Simulation summary

Crystal  Space group  Functional  Result
Na4SrSeI4  I4/mmm  r2SCAN  formation energy per atom -1.63 eV per atom
ScAl3P4  #215  r2SCAN  formation energy per atom -0.79 eV per atom
MgNi3B2  #191  r2SCAN  shear elastic modulus 97 GPa; Young modulus 251 GPa
CsRbCo2O5  #146  r2SCAN  formation energy per atom -1.34 eV per atom